## ordered In0.75Ga0.25Te0.5S0.5 in P3m1, +0.75% biaxial strain in the (0001) plane
r²SCAN+D3(BJ) results
a: 4.064 Å
lattice parameter c: 16.79 Å
calculated density: 5.070 g/cc
mean nearest-neighbour distance: 2.643 Å
shortest bond length from In to its first coordination sphere: 2.573 Å
longest In bond length in the first coordination shell: 2.787 Å